Simulation summary

trigonal PtNi2Fe3 [#156] / PET-OMat-S (machine-learned potential) / bulk modulus: 179 GPa
hexagonal Na2ZnMnO4 [#187] / GGA-PBE / energy of formation: -1.30 eV per atom
tetragonal ordered Ge0.5Si0.5O2 [#113] / GGA-PBE (remark: without LO-TO splitting) / top optical phonon: 847 cm⁻¹
trigonal GaAl2N3 [#156], P3m1 ordering, 33% unlike pairs / r²SCAN+rVV10 (remark: doubtful: it includes the strain energy of another functional's geometry) / energy of formation: -1.40 eV per atom